{"formula": "Al3Sc", "sg": "Pm-3m", "case": "P migration by the interstitial mechanism, under 1 bar each of PH3 and H2, as if the solution stayed dilute and no compound formed", "xc": "PBEsol + harmonic transition-state theory on rescaled r2SCAN geometries and vibrations", "remark": "not checked against measurements", "log10 permeability in atoms/(m·s) at 400 °C": -2.0}
{"formula": "Ni3Si", "sg": "No. 221", "case": "helium diffusing interstitially, at 1 bar He, assuming a dilute solution and no compound formation", "xc": "r2SCAN+rVV10 + harmonic transition-state theory on rescaled r2SCAN geometries and vibrations", "remark": "not checked against measurements", "log10 permeability in atoms/(m·s) at 100 °C": -60.0, "log10 permeability in atoms/(m·s) at 400 °C": -25.7, "log10 permeability in atoms/(m·s) at 800 °C": -9.7}
{"formula": "Ni2Si", "sg": "No. 62", "case": "chlorine diffusing interstitially, parallel to [010] (fastest direction), Cl2 pressure of 1 bar, dilute-solution approximation, ignoring compound precipitation", "xc": "r2SCAN+rVV10 + harmonic transition-state theory on rescaled r2SCAN geometries and vibrations", "remark": "not checked against measurements; the small cell strains the interstitial, raising its energy; the small cell strains the saddle, raising its energy; an unconverged hop may be higher", "log10 permeability in atoms/(m·s) at 100 °C": -71.6, "log10 permeability in atoms/(m·s) at 400 °C": -31.9, "log10 permeability in atoms/(m·s) at 800 °C": -13.4}
{"formula": "MoC", "sg": "No. 187", "case": "fluorine diffusing interstitially, via kick-out of C by F, along the fastest direction [001], p(HF) = p(H2) = 1 bar, assuming a dilute solution and no compound formation", "xc": "r2SCAN+rVV10 + harmonic transition-state theory on rescaled r2SCAN geometries and vibrations", "remark": "not checked against measurements", "log10 permeability in atoms/(m·s) at 100 °C": -82.2, "log10 permeability in atoms/(m·s) at 400 °C": -37.5, "log10 permeability in atoms/(m·s) at 800 °C": -16.8}
{"formula": "RuTi", "sg": "Pm-3m", "case": "Cl migration by the interstitial mechanism, under 1 bar of Cl2, as if the solution stayed dilute and no compound formed", "xc": "r2SCAN+rVV10 + harmonic transition-state theory on rescaled r2SCAN geometries and vibrations", "remark": "not checked against measurements", "log10 permeability in atoms/(m·s) at 100 °C": -67.8, "log10 permeability in atoms/(m·s) at 400 °C": -29.7, "log10 permeability in atoms/(m·s) at 800 °C": -12.0}
{"formula": "WC", "sg": "P-6m2", "case": "Br migration by the interstitial mechanism, at rest Br takes a site of C and pushes that atom out, in the fastest direction, within the (001) plane, under 1 bar each of HBr and H2, as if the solution stayed dilute and no compound formed", "xc": "r2SCAN+rVV10 + harmonic transition-state theory on rescaled r2SCAN geometries and vibrations", "remark": "not checked against measurements; the small cell strains the interstitial, raising its energy; the small cell strains the saddle, raising its energy; one saddle of the network is mostly a move of host atoms, with an assumed prefactor; a lower path may have been missed", "log10 permeability in atoms/(m·s) at 100 °C": -222.1, "log10 permeability in atoms/(m·s) at 400 °C": -115.7, "log10 permeability in atoms/(m·s) at 800 °C": -66.2}
{"formula": "Ni2Al3", "sg": "No. 164", "case": "helium diffusing interstitially, fastest in-plane direction within (001), 1 bar He, dilute limit, no compound formation", "xc": "RPBE + harmonic transition-state theory on rescaled r2SCAN geometries and vibrations", "remark": "not checked against measurements", "log10 permeability in atoms/(m·s) at 100 °C": -36.7, "log10 permeability in atoms/(m·s) at 400 °C": -12.8, "log10 permeability in atoms/(m·s) at 800 °C": -1.7}
{"formula": "W", "sg": "No. 223", "case": "iodine diffusing interstitially, HI/H2 atmosphere at 1 bar per gas, treated as a dilute solid solution with no compound precipitation", "xc": "r2SCAN + harmonic transition-state theory", "remark": "not checked against measurements; the small cell strains the interstitial, raising its energy; the small cell strains the saddle, raising its energy", "log10 permeability in atoms/(m·s) at 100 °C": -158.9, "log10 permeability in atoms/(m·s) at 400 °C": -80.8, "log10 permeability in atoms/(m·s) at 800 °C": -44.5}
{"formula": "TiC", "sg": "No. 225", "case": "fluorine diffusing interstitially, F_C at rest (C ejected), p(F2) = 1 bar, infinite dilution, compound formation suppressed", "xc": "r2SCAN + harmonic transition-state theory", "remark": "not checked against measurements; one saddle of the network is mostly a move of host atoms, with an assumed prefactor; a lower path may have been missed; beyond the dilute limit, so only a formal value", "log10 permeability in atoms/(m·s) at 100 °C": -32.4, "log10 permeability in atoms/(m·s) at 400 °C": -9.2, "log10 permeability in atoms/(m·s) at 800 °C": 1.6}
{"formula": "TiSi", "sg": "No. 62", "case": "bromine diffusing interstitially, Br on the Si site with that atom kicked out in the ground state, along the fastest diffusion direction, [010], at 1 bar Br2, assuming a dilute solution and no compound formation", "xc": "RPBE + harmonic transition-state theory on rescaled r2SCAN geometries and vibrations", "remark": "not checked against measurements; the lowest interstitial has a host atom off its site, which may take a high barrier to reach; in the undisturbed crystal it would dissolve less, bind to vacancies more strongly and perhaps move faster; the small cell strains the interstitial, raising its energy; the small cell strains the saddle, raising its energy; one saddle of the network is mostly a move of host atoms, with an assumed prefactor; reaching this path from the most stable site may cost more", "log10 permeability in atoms/(m·s) at 100 °C": -89.5, "log10 permeability in atoms/(m·s) at 400 °C": -42.1, "log10 permeability in atoms/(m·s) at 800 °C": -20.0}
{"formula": "Ta4N3", "sg": "No. 139", "case": "fluorine diffusing interstitially, F displacing N from its site, fast direction (near-isotropic), F2 at 1 bar, dilute, no compound formed", "xc": "PBEsol + harmonic transition-state theory on rescaled r2SCAN geometries and vibrations", "remark": "not checked against measurements", "log10 permeability in atoms/(m·s) at 100 °C": -21.0, "log10 permeability in atoms/(m·s) at 400 °C": -3.5, "log10 permeability in atoms/(m·s) at 800 °C": 4.6}